r2SCAN + T-matrix and Boltzmann transport predicts that a chromium substitutional on indium in InAs (q = +1, 2S = 2, no scattering by free electrons or holes) (remark: this method missed its lab check on dopants that give free carriers; the defect's scattering is probably a little low; leaves out scattering by the defect's spin or reorientation; the host's gap nearly or wholly closes in this functional) has a 300 K lattice thermal conductivity at a defect density of 1E17 cm-3 of 24.2 W/m·K, a phonon heat conductivity for 1 × 10¹⁸ defects per cubic centimetre at room temperature of 24.0 W/m·K, a κ_L at room temperature with 1 × 10¹⁹ defects/cm³ of 22.7 W/m·K, a lattice thermal conductivity at room temperature for a defect concentration of 1 × 10²⁰ cm⁻³ of 16.2 W/m·K and a lattice thermal conductivity κ_L (300 K, 1e21 defects/cm³) of 7.37 W/m·K. r2SCAN+rVV10 gives polar orthorhombic (Pca21) Hf0.5Zr0.5O2 with La on 6.25% of the cation sites and H on 3.12% of the anion sites (stress-free, one quasi-random Hf15Zr15La2O62H2 cell, uniform polarization reversal with oxygen crossing the cation planes, through Pbcm) (remark: not checked against measurements) an activation barrier for ferroelectric switching of 140.0 meV per formula unit, an energy of the switched state referenced to the as-built state, dopants staying on the same sites of 1.3 meV per formula unit and a ½ΔP on switching, c-axis component of 65.4 μC/cm2. r2SCAN gives the carbon vacancy complexed with a phosphorus substitutional on silicon in 4H-SiC (kk configuration on the C and Si sublattices, M = 0 μ_B (q = +1) and 1 μ_B (q = 0), metastable structure at q = +1) (remark: such values missed their lab check) a Franck–Condon relaxation energy in charge state +1 after a vertical transition from charge state 0 of 0.50 eV, a Huang-Rhys parameter for charge state +1, from the relaxed geometry of charge state 0 of 12, an energy of the effective phonon mode at charge +1, 1D configuration coordinate for the +1/0 transition of 37 meV, a Franck–Condon relaxation energy in charge state 0 after a vertical transition from charge state +1 of 0.48 eV, a Huang-Rhys parameter for charge state 0, from the relaxed geometry of charge state +1 of 11 and an energy of the effective phonon mode at charge 0, 1D configuration coordinate for the +1/0 transition of 39 meV. r2SCAN ΔSCF on r2SCAN+rVV10 geometries gives a Ti atom (in C4H11O3Ti; bonded to 3 O, and to 2 O of the surface) of the adsorbed product of the step O-Ti(OEt)3* + H2O → O-Ti(OH)(OEt)2* + EtOH (earlier: Ti(OEt)4 monomer binds at O-H and loses OEt as EtOH) on hydroxylated anatase TiO2(001) slab with 4.7 terminally bound OH per nm² of surface (adsorbed at an areal density of 0.78/nm²) (remark: its lab check passed, but had no case like this; the real surface's full reconstruction is left out; its calibration, in a metal, may not carry over; the product may have lower forms; less sure for a transition metal in a compound) a Ti 2p3/2 core ionization energy (relative to the vacuum level of the surface with no adsorbate, calibrated using one experimental peak) of 462.83 eV. r2SCAN+rVV10 gives the polar orthorhombic Pca21 phase of HfO2 with selenium on 6.25% of the anion sites (variable-cell relaxation to zero stress, Hf32O60Se4 supercell) a Z*(Hf), mean of 5.21 e, a Z*(O), mean of -2.66 e and a Z*(Se), mean of -1.78 e. HSE06 ΔSCF on r2SCAN+rVV10 geometries gives an O atom (in C3H9O4Si; bonded to 2 O) of the adsorbed product of the step O-SiHMe(OEt)* + O3 → O-SiMe(OEt)(OOOH)* (earlier: SiHMe(OEt)2 binds at O-H and loses OEt as EtOH) on α-cristobalite SiO2(101) slab with single (Q3) silanols at a coverage of 4.9 nm⁻² (adsorbed at an areal density of 0.61/nm²) (remark: not checked against measurements; the product may have lower forms; less sure, as electrons probably drifted into a level that the hole pulls down) a core-level shift of O 1s with respect to the O bonded to 2 O in gaseous O3 of -6.19 eV. PBEsol on HSE06 geometries predicts that a tungsten substitutional on hafnium complexed with an aluminum substitutional on hafnium in ordered Hf0.5Zr0.5O2 [Pc, no. 7] (polar orthorhombic phase, Hf and Zr in alternate (001) planes, charge 0, spin 1/2, about C1 symmetry, nucleus: W with 7 O at 1.89 to 2.29 Å, part of the defect and with the most spin) (remark: transition-metal guests' couplings missed their lab check; the orbital term is left out, and may be large; the isotropic part lacks core polarization) has an axial hyperfine parameter b for ¹⁸³W (with A∥ = a + 2b) of -33.8 MHz. rev-vdW-DF2 predicts that an ordered monolayer of the alcohol C10H5F17O (R-OH → RO* + ½ H2, R = 1H,1H,2H,2H-perfluorodecyl) on bare Ir(111) (2.62 molecules per nm², 1 per cell) (remark: this kind of calculation missed its lab check; such changes were mostly too negative) has a change in work function after coating (Δφ) of -0.31 eV. HSE06 on r2SCAN geometries predicts that a single Ni interstitial in densified amorphous SiO2 (in the 0 charge state, mean over the most stable site of each cell) (remark: not checked against measurements; the glass is a bond-switching model) has a solution energy relative to a free Ni atom of -0.96 eV. RPBE on r2SCAN geometries gives a manganese substitutional on niobium in NbAl3 [I4/mmm, no. 139] (remark: not checked against measurements) a heat of solution of manganese (references: bulk Mn and bulk Nb) of 1.12 eV. rev-vdW-DF2 predicts that the band of the antisymmetric W-C stretch of C bonded to O and W (one mode per cell) at the reacting site after the step W(CO)6 → W(CO)5* + CO* on pristine Mo(110) (lateral cell size 1.1 nm²) (remark: the product may have lower forms) has an average length of the bonds undergoing the stretching vibration of 2.044 Å. r2SCAN+rVV10//rev-vdW-DF2 predicts that the reaction cyclo[C(CH3)CH2CH2CHCH]* → MeCpH* + H* on Si-terminated ZrSi2(021) (axes c < a < b) (MeCpH: 1-methylcyclopentadiene) (remark: the same calculation in rev-vdW-DF2 missed its lab check) has an activation barrier relative to the adsorbed reactant of 1.23 eV. r2SCAN gives the aluminum vacancy complexed with a calcium substitutional on aluminum in AlN (M_tot = 1 μ_B at q = +1, M_tot = 0 μ_B at q = 0) (remark: the same atoms are lower as another defect; such values missed their lab check) a photoluminescence linewidth at 0 K for recombination of a conduction-band electron with the defect in charge state +1 of 0.48 eV. r2SCAN gives one impact of a neutral 5 eV F atom on bare Si(100)-p(2×2) surface with asymmetric dimers (0° off normal, aimed 0.1 Å from the uppermost Si, initial line of flight 0.10 Å from top Si and 1.82 Å from Si at depth 1.4 Å, T_sub = 0 K, at the time step with the largest force on the projectile) (remark: not checked against measurements; one trajectory, not a mean) a potential energy referenced to the undisturbed surface and a distant projectile of 1.47 eV. optB88-vdW on rev-vdW-DF2 geometries predicts that an ordered monolayer of the carboxylic acid C8H8O2 (R-COOH → RCOO* + H*, R = benzyl, H* on a surface anion) on clean rutile SnO2(110) (2.33 molecules/nm², 1 per cell) (remark: not checked against measurements; sensitive to the slab's thickness) has a reaction energy per molecule relative to the uncoated surface and gas-phase molecules (negative = favorable) of -3.23 eV. r2SCAN predicts that a Ga atom (bonded to 5 O; 3.78 Å from the defect) at interstitial H (charge -1; as a hydroxyl; nearest metals Zn at 2.3 Å, Ga at 2.5 Å, Ga at 3.1 Å, Zn at 3.4 Å and Ga at 3.4 Å) in Ga-Zn-O in the amorphous phase (Ga:Zn at. ratio 2:1) (remark: not checked against measurements; a learned potential made the glass; metals trap two of the electrons; without the cell's charged background, about 0.2 eV higher per unit of positive charge; with the core hole its sign may differ) has an initial-state ΔBE(Ga 1s) vs. the Ga mean in the defect-free film of 0.01 eV and a Ga 1s binding energy shift in the initial-state approximation, relative to the same atom without the defect of -0.03 eV. LDA predicts that Zr-site-substituted SrZrO3 in the perovskite structure (1 Ge per 8 f.u.) (unstressed P-1 structure, pseudo-cubic axes ordered a ≤ b ≤ c) (remark: the same calculation in r2SCAN+rVV10 missed its lab check) has a soft-mode frequency along the a axis of 79 cm-1, a frequency of the b-polarised soft phonon of 83 cm-1, an ω_soft (E ∥ c) of 235 cm-1, a fraction of the a-axis ionic permittivity due to the soft mode of 0.18, a soft-mode fraction of the ionic dielectric constant along b of 0.11 and a fractional soft-mode contribution to ε_ion along c of 0.10. HSE06 predicts that In on Hf's site next to Ti on Hf's site in monoclinic HfO2 [P21/c] (charge 0, spin 1/2, about C1 symmetry, nucleus: Hf with 7 O at 2.03 to 2.24 Å, 3.94 Å from the atom with the most spin) (remark: hardly checked against measurements for such a metal; a lower, rearranged state exists; the isotropic part lacks core polarization) has an A_iso(¹⁷⁷Hf) of -1.95 MHz and a ¹⁷⁷Hf dipolar HFC A_dip (A∥ = A_iso + 2A_dip) of -0.04 MHz. PBEsol predicts that sulfur at an interstitial site in rhombohedral LaAlO3 (most stable configuration on the diffusion path) (remark: rough, as the host's stress is far from linear; a rival form or path lies close; not checked against measurements) has a relaxation volume (charge state +2, electron reservoir at the VBM) of 21.0 Å^3 and a relaxation volume in charge state +2 with the Fermi level at the conduction band minimum of 18.7 Å^3. HSE06 on r2SCAN geometries gives a Ga atom (bonded to 4 O and 1 H; to 4 O without the defect; 2.08 Å from the defect) at an O vacancy holding one H (charge -1; as H on metal; the missing O was bonded to 2 Ga and 2 Zn; nearest metals Zn at 1.6 Å, Ga at 1.8 Å, Ga at 2.1 Å, Zn at 2.2 Å and Ga at 3.2 Å) in Ga-Zn-O in the amorphous phase (Ga:Zn at. ratio 5:1) (remark: such values missed their lab check; a learned potential made the glass; metals trap two of the electrons) a ⁷¹Ga C_Q of 15.2 MHz. HISS gives a zinc substitutional on germanium in tetragonal GeO2 (M_tot = 3 μ_B at q = +1, M_tot = 2 μ_B at q = 0) (remark: this method missed its lab check) a (0/+) thermodynamic transition level above the valence band edge of 0.33 eV and a (0/+) thermodynamic transition level below the conduction band edge of 4.71 eV. r2SCAN+rVV10//rev-vdW-DF2 gives the reaction Sc(N(CH3)2)3* + H* → Sc(N(CH3)2)2* + HN(CH3)2* on Al/Sc-terminated Al3Sc(111) precovered with 10.3 H per nm² (simulation cell of 2.03 nm² in the surface plane) (remark: the same calculation in rev-vdW-DF2 missed its lab check on clean surfaces' barriers; the surface itself rearranges; the barrier may be too low, as DFT didn't follow the whole path; DFT didn't follow the whole path) a reaction barrier referenced to the separately adsorbed reactants of 0.91 eV. ωB97M-V/SMD//B3LYP-D4 with 12 explicit outer waters plus a DLPNO-CCSD(T) correction found without them predicts that the displacement of H2O from [Rh(NH3)2(H2O)4]³⁺ by NH3 to form [Rh(NH3)3(H2O)3]³⁺ in aqueous solution (remark: the same calculation in ωB97M-V/SMD missed its lab check; the method's mean absolute error on like measurements is 2.3 log units) has a base-10 logarithm of the binding constant K at 25 °C of 9.4. rev-vdW-DF2//r2SCAN+rVV10 gives the initially clean (10-10) surface of GaN after 2.0 N per nm² have each been replaced by 3 F (lateral cell area of 0.99 nm²) a modification-induced vacuum level shift, measured against the potential deep inside the slab of 2.32 eV. r2SCAN gives zinc blende AlN with Zn on 25% of the cation sites and Ge on 25% of the cation sites (stress-free, one quasi-random Al24Zn12Ge12N48 cell) (remark: not checked against measurements) an a-axis lattice constant of 4.439 Å. r2SCAN gives an O vacancy near the interface of amorphous La2O3 on amorphous HfO2 (5.8 Å into the amorphous La2O3 from interface 2, at a site bonded to 4 La, Fermi level at the VBM of amorphous La2O3, against O2 molecules) (remark: one site in one model; not converged with the cell's size; not checked against measurements) a formation energy of the defect with charge q = +1 of 3.33 eV. RPBE on rescaled r2SCAN geometries predicts that a free-standing 0.42 nm thick (110) film of OsSi [Pm-3m] (2 atomic layers, 300 K, current along [1-10]) (remark: not checked against measurements) has a ballistic conductance per width G/W at -0.2 eV relative to the Fermi level of 6.32 G₀/nm, a ballistic conductance per width G/W at -0.1 eV relative to the Fermi level of 6.33 G₀/nm, a ballistic conductance per width G/W at +0.1 eV relative to the Fermi level of 7.39 G₀/nm and a ballistic conductance per width G/W at +0.2 eV relative to the Fermi level of 6.95 G₀/nm. HSE06 gives a Si₂Ge≡Si• defect at the SiO2/Si0.75Ge0.25(110) interface, Si0.75Ge0.25 pseudomorphic to Si (0.8 Å into the Si0.75Ge0.25 from interface 2, total charge 0, reaction: Si-H → bare Si + H in a nearby bond) (remark: one path at one site in one model; the climb out of an intermediate well exceeds this barrier; more than one step, with one saddle converged; the products have a lower arrangement; this method missed its lab check) a reverse activation energy of 0.64 eV. r2SCAN on r2SCAN+rVV10 geometries gives the reaction Sn-O + NH3 → Sn-NH2 + H-O of one molecule with one Sn-O bond in ZnSnO3 glass (site-averaged over 3 representative bonds) (remark: barely checked against measurements; a learned potential made the glass; probably about 0.2 eV too low, to judge by coupled cluster on molecules; the search is unsure in glasses with a metal; at some sites the attacked bond doesn't fully break; a higher saddle may lie on the way; at some sites the energy may include a settling of the glass; at some sites it includes a lasting rearrangement of the glass) an E(TS) − E(free molecule) − E(empty glass) of 2.66 eV. r2SCAN+rVV10 predicts that the ligand transfer F* + Ga(CH3)3 → CH3* + GaF(CH3)2, which hands CH3 to a top Sc atom (originally bonded to 5 F) on 5-fold site on the ScF3(100) surface (lateral cell area of 1.62 nm²) has a new carbon–scandium bond length in the product of 2.54 Å. r2SCAN+rVV10 on rescaled r2SCAN geometries gives fluorine interstitial migration in IrSi [Pnma, no. 62] (stable configuration: substitutional F on the Si sublattice plus the ejected Si atom) (remark: not checked against measurements; one hop wasn't confirmed by a DFT saddle, so a barrier may be higher) a migration barrier for 3D diffusion without ZPE correction of 1.35 eV and a migration energy E_m for three-dimensional diffusion including r2SCAN ZPE of 1.32 eV. HSE06 ΔSCF on r2SCAN geometries gives an O atom (neighbours Zn at 1.93 Å (which has 4 O), Zn at 1.97 Å (4 O), In at 2.15 Å (5 O), In at 2.24 Å (6 O)) in In-Zn-O in the amorphous phase (In:Zn at. ratio 1:3) (non-defective cell, melt-quench realization 6) (remark: not checked against measurements; a learned potential made the glass) an oxygen 1s core-level binding energy minus its mean value in the film without defects of 0.60 eV.